Calculated properties

formula, case, theory, remark, result
gas-phase reaction PbH2 → Pb + H2, -, r2SCAN-D4//PBE0-D3(BJ), not checked against measurements; spin-orbit coupling is treated only roughly, ΔH(298 K) of reaction -44.3 kJ mol⁻¹
exchange reaction MoOF4(g) + AlH(CH3)2(g) → MoH(O)F3(g) + Al(CH3)2F(g), -, PBE0-D3(BJ)//ωB97X-D3(BJ), not checked against measurements, molar reaction enthalpy Δ_rH at T = 298 K -80.9 kJ mol⁻¹
the gas-phase protolysis AlCl3 + (CH3)2NNH2 → Al(CH3N(CH3)NH)Cl2 + HCl, -, ωB97M-V//ωB97X-D3(BJ), -, molar reaction enthalpy Δ_rH at T = 298 K 28.3 kJ mol⁻¹; reaction Gibbs energy Δ_rG at 100 °C and 1 bar 36.5 kJ mol⁻¹; reaction Gibbs energy Δ_rG at 200 °C and 1 bar 38.8 kJ mol⁻¹; reaction Gibbs energy Δ_rG at 300 °C and 1 bar 40.8 kJ mol⁻¹; reaction Gibbs energy Δ_rG at 400 °C and 1 bar 42.7 kJ mol⁻¹
gas-phase reaction Fe(iPr-amd)2 + H2O → Fe(OH)(iPr-amd) + HiPr-amd, "iPr-amd: N,N'-diisopropylacetamidinato", ωB97M(2)//PBE0-D3(BJ), not checked against measurements, ΔH(298 K) of reaction 51.6 kJ mol⁻¹
gas-phase reaction Nb(N(CH3)2)5 → Nb(CH3NCH2)(N(CH3)2)3 + HN(CH3)2, -, CCSD(T)//PBE0-D3(BJ), not checked against measurements, enthalpy change for the reaction at 298 K 83.4 kJ mol⁻¹
the gas-phase ligand exchange GeH4 + AlCl3 → GeH3Cl + AlHCl2, -, PBE0-D3(BJ)//ωB97X-D3(BJ), not checked against measurements, molar reaction enthalpy Δ_rH at T = 298 K 78.4 kJ mol⁻¹
exchange reaction SiH3N(CH3)2(g) + SiH2Cl2(g) → SiH3Cl(g) + SiH2ClN(CH3)2(g), -, PW6B95-D3(BJ)//ωB97X-D3(BJ), not checked against measurements, molar reaction enthalpy Δ_rH at T = 298 K -19.7 kJ mol⁻¹
gas-phase reaction AlH2(dmap) → AlH(dmap) + H, dmap: 1-dimethylamino-2-propoxide, ωB97M-V//PBE0-D3(BJ), not checked against measurements, enthalpy change for the reaction at 298 K 381.5 kJ mol⁻¹
gas-phase reaction Ir(iPr-amd)(cod) + NH3 → Ir(NH2)(cod) + HiPr-amd, "cod: 1,5-cyclooctadiene, iPr-amd: N,N'-diisopropylacetamidinato", r2SCAN-D4//PBE0-D3(BJ), "not checked against measurements; a species has a lower, rearranged form", ΔH(298 K) of reaction 149.5 kJ mol⁻¹
gas-phase reaction cod → cyclo[CCH2CH2CHCHCH2CH2CH] + H, "cod: 1,5-cyclooctadiene", rev-vdW-DF2//PBE0-D3(BJ), not checked against measurements, enthalpy change for the reaction at 298 K 425.8 kJ mol⁻¹
gas-phase reaction SiH3CH2CHCH2 → CH2CCH2 + SiH4, -, r2SCAN+rVV10//PBE0-D3(BJ), not checked against measurements, enthalpy change for the reaction at 298 K 155.1 kJ mol⁻¹
gas-phase reaction Ir(MeCp)(chd) → Ir(MeCp) + chd, "chd: 1,3-cyclohexadiene", ωB97M(2)//PBE0-D3(BJ), not checked against measurements, enthalpy change for the reaction at 298 K 500.8 kJ mol⁻¹